Computed values

tetragonal YAgO (space group P4/nmm, No. 129); SevenNet-l3i5 (machine-learned potential); cell volume per atom 19.3 A^3/atom
Ag2HgSnS2Te2 (space group Fmm2); PET-OMAD-S (machine-learned potential); lowest q = 0 optical phonon frequency ν_opt (minus sign if imaginary) 20.54 cm-1